Simulation summary

crystal & case & theory & IAO-derived charge on the gallium atom [e] & intrinsic atomic orbital charge on the catecholate ligand [e] & mean IAO partial charge on the H₂O ligands [e] & max q_IAO(H) [e] \\
\hline
aqueous [Ga(C6H4O2)(H2O)4]⁺ & octahedral, singlet, ligand bound by 2 phenolic O; ligand, in any protonation state: catecholate & ωB97M-V/SMD//B3LYP-D4 with no outer waters & 1.34 & -1.24 & 0.23 & 0.451 \\